{"compound": "[Zr(NO2)(OH)3(H2O)2] in aqueous solution", "system": "octahedral, singlet, ligand bound by 1 O; ligand, in any protonation state: nitrite", "method": "B3LYP-D4/C-PCM with 12 explicit outer waters", "mean coordination bond length ⟨Zr–O_lig⟩ [Å]": 2.298, "d_avg(Zr–OH) [Å]": 2.008, "average Zr–OH₂ bond length [Å]": 2.273, "total number of HBs donated to the outer solvating waters": 7, "nHB accepted from outer-shell waters": 5}
{"compound": "[Zr(H3SiO4)(OH)4(H2O)]− in water", "system": "octahedral, singlet, ligand bound by 1 O, protonated at O ×3; ligand, in any protonation state: silicate", "method": "B3LYP-D4/C-PCM with 12 explicit outer waters", "mean coordination bond length ⟨Zr–O_lig⟩ [Å]": 2.085, "d_avg(Zr–OH) [Å]": 2.084, "average Zr–OH₂ bond length [Å]": 2.393, "total number of HBs donated to the outer solvating waters": 7, "nHB accepted from outer-shell waters": 7}